Calculated properties

BiCu3S3 (P212121), Cr on Cu's site, site 4a at 0.06 0.17 0.6 / r2SCAN with HSE06 band edges / free-to-bound emission linewidth at 300 K (hole capture in charge state 0): 0.26 eV
WMgSr₂O₆ (I4/m), Li_Sr / r2SCAN with HSE06 band edges / luminescence band width at 300 K for capture of an electron by the defect with charge 0: 0.71 eV
ZrY₂CaO₆ (R3), V_Y, Wyck. 3a, frac. coords. 0 0 0.72 / r2SCAN with HSE06 band edges / luminescence band width at 300 K for capture of an electron by the defect with charge -2: 0.67 eV
BiYO₃ (R3c), Bi_Y / r2SCAN with HSE06 band edges (remark: further charges may be stable) / luminescence band width at 300 K for capture of an electron by the defect with charge +2: 0.73 eV